2H-MoTe$_{2}$ (P63/mmc) substitutionally doped with niobium to 2.6×10²⁰ cm⁻³ (2% of the molybdenum sites), layered crystal in bulk form, neutral dopant superlattice, r2SCAN+rVV10 cell parameters of the undoped host, SOC excluded; TASK on r²SCAN+rVV10 geometries (remark: not checked against measurements); impurity potential seen by holes 0.10 eV from E$_{V}$ at a crystal momentum transfer of 1.08 Å⁻¹ (rms matrix element × V$_{cell}$): 27 eV Å³
γ-InSe:Cd (R3m) with 2% of In replaced by Cd (3.4 × 10^20 cm^-3), 3D bulk layered phase, charge-neutral ordered dopants, site bonded to 3 Se and 1 In, upper half of its layer along z, undoped r2SCAN+rVV10 cell, 3m dopant site, no spin-orbit; r²SCAN on r²SCAN+rVV10 geometries (remark: not checked against measurements; another form is close in energy, and other methods may prefer it); impurity potential seen by holes 0.27 eV from E$_{V}$ at a crystal momentum transfer of 0.62 Å⁻¹ (rms matrix element × V$_{cell}$): 100 eV Å³
silicon (space group Fd-3m) substitutionally doped with zinc to 7.7×10²⁰ atoms/cm³ (1.56 atomic percent), neutral dopants in a periodic supercell, undoped r2SCAN lattice parameters, without SOC; DFT (r2SCAN) (remark: not checked against measurements); impurity potential seen by holes 0.29 eV from E$_{V}$ at a crystal momentum transfer of 0.58 Å⁻¹ (rms matrix element × V$_{cell}$): 160 eV Å³
InAlP2 (P-4m2) with Cd on 6.25% of the Al sites (6.8×10²⁰ cm⁻³), ordered alloy, periodic array of neutral dopants, at the undoped r2SCAN lattice, no spin-orbit coupling; HSE06 on r²SCAN geometries (remark: not checked against measurements); impurity potential seen by holes 0.19 eV from E$_{V}$ at a crystal momentum transfer of 0.55 Å⁻¹ (rms matrix element × V$_{cell}$): 71 eV Å³
7.6×10²⁰ cm⁻³ Zn-doped SiC (polytype 3C, F-43m, C-site dopant fraction 1.56%), neutral dopants in a periodic supercell, undoped r2SCAN lattice parameters, without SOC; LAK on r²SCAN geometries (remark: not checked against measurements); impurity potential seen by holes 0.14 eV from E$_{V}$ at a crystal momentum transfer of 0.62 Å⁻¹ (rms matrix element × V$_{cell}$): 23 eV Å³